Formula; Symmetry; System; Theory; Remark; Result
Fe3SSe2; P3m1; -; DFT (PBE); -; "near-Fermi-level density of states (DOS, window half-width ≈ 0.4 eV) 1.104 states/eV per atom; spin polarization P close to the Fermi level -33.44 %; max. atomic spin moment ms 2.768 μ_B"
Sn5Se6Te4; P3m1; -; DFT (PBE); -; near-Fermi-level density of states (DOS, window half-width ≈ 0.4 eV) 0.356 states/eV per atom
NbWMo2S8; Imm2; +3% (010) biaxial strain; PBE+D3(BJ); doubtful; near-Fermi-level density of states (DOS, window half-width ≈ 0.4 eV) 0.223 states/eV per atom
Lu2CoIn3; P6_3/mmc; collinear AFM, moments changing sign from one (0001) plane to the next; DFT (PBE); -; "near-Fermi-level density of states (DOS, window half-width ≈ 0.4 eV) 0.682 states/eV per atom; max. atomic spin moment ms 0.000 μ_B"
MgCuSe2; P4mm; -; rev-vdW-DF2; -; near-Fermi-level density of states (DOS, window half-width ≈ 0.4 eV) 0.366 states/eV per atom
VSn3S7Se; P3m1; under biaxial strain of +2% in the (0001) plane, other dimensions fixed; DFT-LDA; -; "near-Fermi-level density of states (DOS, window half-width ≈ 0.4 eV) 0.319 states/eV per atom; spin polarization P close to the Fermi level 69.62 %; max. atomic spin moment ms 1.605 μ_B"
Al5BN3Sb3; Cm; at 3 GPa; DFT-LDA; -; near-Fermi-level density of states (DOS, window half-width ≈ 0.4 eV) 0.210 states/eV per atom
TiVW2N2; C222_1; -3% (001) biaxial strain; WC; -; near-Fermi-level density of states (DOS, window half-width ≈ 0.4 eV) 0.419 states/eV per atom
Cd6SeTe5; P-3m1; -; DFT (PBE); doubtful; near-Fermi-level density of states (DOS, window half-width ≈ 0.4 eV) 0.296 states/eV per atom
NbWTi2O8; Pm; -1.5% (001) biaxial strain; rSCAN; -; near-Fermi-level density of states (DOS, window half-width ≈ 0.4 eV) 0.386 states/eV per atom
TaSnMo2Se8; P-6m2; -; PBE+D3(BJ); -; near-Fermi-level density of states (DOS, window half-width ≈ 0.4 eV) 0.372 states/eV per atom
Te; Pm-3m; at 4 GPa; AM05; -; near-Fermi-level density of states (DOS, window half-width ≈ 0.4 eV) 0.517 states/eV per atom
MoReS3Se; P3m1; -; DFT (PBE); -; "near-Fermi-level density of states (DOS, window half-width ≈ 0.4 eV) 0.439 states/eV per atom; spin polarization P close to the Fermi level 11.57 %; max. atomic spin moment ms 0.457 μ_B"
CrNbN2; P-6m2; spins alternating (10-10) planes; DFT (PBE); -; "near-Fermi-level density of states (DOS, window half-width ≈ 0.4 eV) 0.530 states/eV per atom; max. atomic spin moment ms 1.166 μ_B"
ScB5N6; P-6m2; -; DFT-LDA; -; near-Fermi-level density of states (DOS, window half-width ≈ 0.4 eV) 0.119 states/eV per atom
CaCu3Ru4O12; Im-3; -; vdW-DF-C09; -; "near-Fermi-level density of states (DOS, window half-width ≈ 0.4 eV) 0.771 states/eV per atom; max. atomic spin moment ms 0.000 μ_B"
ZrV4C3; P6_3/mmc; pressurized to 5 GPa; DFT (r2SCAN); -; near-Fermi-level density of states (DOS, window half-width ≈ 0.4 eV) 0.654 states/eV per atom
CoNi2B3; Amm2; +3% biaxial strain in the (001) plane; DFT (PBE); -; "near-Fermi-level density of states (DOS, window half-width ≈ 0.4 eV) 0.425 states/eV per atom; elastic strain energy 18.84 meV atom⁻¹; mean in-plane stress (negative in compression) 12.07 GPa"
Ba2LaCu3O7; Pmmm; at 2.5 GPa; vdW-DF2; doubtful; near-Fermi-level density of states (DOS, window half-width ≈ 0.4 eV) 0.330 states/eV per atom
Zr4Al2CO; P-31m; -; optB88-vdW; -; near-Fermi-level density of states (DOS, window half-width ≈ 0.4 eV) 0.400 states/eV per atom
Hf2TiVSe8; Pm; -; DFT (r2SCAN); -; "near-Fermi-level density of states (DOS, window half-width ≈ 0.4 eV) 0.265 states/eV per atom; spin polarization P close to the Fermi level 72.37 %; max. atomic spin moment ms 1.421 μ_B"
CuCo; P-3m1; on the lattice of RhCo; DFT (PBEsol); -; "near-Fermi-level density of states (DOS, window half-width ≈ 0.4 eV) 0.750 states/eV per atom; max. atomic spin moment ms 1.718 μ_B"
PbGe3; P3m1; at the lattice parameters of SnGe3; LAK; -; near-Fermi-level density of states (DOS, window half-width ≈ 0.4 eV) 0.122 states/eV per atom
Co5Ni2SiGe3; P-6m2; at 3 GPa; DFT (PBEsol); -; "near-Fermi-level density of states (DOS, window half-width ≈ 0.4 eV) 0.868 states/eV per atom; spin polarization P close to the Fermi level -24.09 %; max. atomic spin moment ms 0.825 μ_B"